DFT results

Within r²SCAN, Sn5Ni6Ca3 [Immm] is found to have a reflectivity at 450 nm of 43 %, a reflectivity at 550 nm of 49 %, a reflectivity at 633 nm of 53 % and a reflectivity at 650 nm of 53 %.
Within r²SCAN, AlTaGe [F222] is found to have a reflectivity at 450 nm of 44 %, a reflectivity at 550 nm of 49 %, a reflectivity at 633 nm of 51 % and a reflectivity at 650 nm of 51 %.
RuNi2U [P4/mmm] was studied in r²SCAN, where its reflectivity at 450 nm equals 61 %, its reflectivity at 550 nm equals 53 %, its reflectivity at 633 nm equals 55 % and its reflectivity at 650 nm equals 56 %.
Al7Pt4Y3 [C2/m] was studied in r²SCAN, where its reflectivity at 450 nm equals 52 %, its reflectivity at 550 nm equals 59 %, its reflectivity at 633 nm equals 61 % and its reflectivity at 650 nm equals 61 %.
Ru5Nb2GeB2 [P4/mbm] was studied in r²SCAN, where its reflectivity at 450 nm equals 52 %, its reflectivity at 550 nm equals 56 %, its reflectivity at 633 nm equals 54 % and its reflectivity at 650 nm equals 55 %.
SrNiZn2Ga [Imm2] was studied in r²SCAN, where its reflectivity at 450 nm equals 52 %, its reflectivity at 550 nm equals 58 %, its reflectivity at 633 nm equals 60 % and its reflectivity at 650 nm equals 60 %.
RhNb2Zr2 [I4/mmm] was studied in r²SCAN, where its reflectivity at 450 nm equals 58 %, its reflectivity at 550 nm equals 59 %, its reflectivity at 633 nm equals 63 % and its reflectivity at 650 nm equals 63 %.
Within r²SCAN, Zr2PdZn16 [R3m] is found to have a reflectivity at 450 nm of 50 %, a reflectivity at 550 nm of 49 %, a reflectivity at 633 nm of 53 % and a reflectivity at 650 nm of 54 %.
GaTiRh2 [I4/mmm] was studied in r²SCAN, where its reflectivity at 450 nm equals 51 %, its reflectivity at 550 nm equals 51 %, its reflectivity at 633 nm equals 49 % and its reflectivity at 650 nm equals 48 %.
Within r²SCAN, Cu2PtGa [Pmmn] is found to have a reflectivity at 450 nm of 53 %, a reflectivity at 550 nm of 61 %, a reflectivity at 633 nm of 64 % and a reflectivity at 650 nm of 66 %.
Zr4GaC3 [P63/mmc] was studied in r²SCAN, where its reflectivity at 450 nm equals 43 %, its reflectivity at 550 nm equals 47 %, its reflectivity at 633 nm equals 50 % and its reflectivity at 650 nm equals 51 %.
Within r²SCAN, La2NSe [R-3m] is found to have a reflectivity at 450 nm of 24 %, a reflectivity at 550 nm of 13 %, a reflectivity at 633 nm of 8 % and a reflectivity at 650 nm of 9 %.
ordered Pd3Te0.5Se0.5 [Amm2] was studied in r²SCAN, where its reflectivity at 450 nm equals 52 %, its reflectivity at 550 nm equals 51 %, its reflectivity at 633 nm equals 55 % and its reflectivity at 650 nm equals 56 %.
Within r²SCAN, Ir2RuZr3 [Cmmm] is found to have a reflectivity at 450 nm of 48 %, a reflectivity at 550 nm of 51 %, a reflectivity at 633 nm of 54 % and a reflectivity at 650 nm of 54 %.
Within r²SCAN, Al2Cu3La [Cmcm] is found to have a reflectivity at 450 nm of 55 %, a reflectivity at 550 nm of 54 %, a reflectivity at 633 nm of 52 % and a reflectivity at 650 nm of 52 %.
Within r²SCAN, AlCu5 [Cmmm] is found to have a reflectivity at 450 nm of 40 %, a reflectivity at 550 nm of 67 %, a reflectivity at 633 nm of 88 % and a reflectivity at 650 nm of 90 %.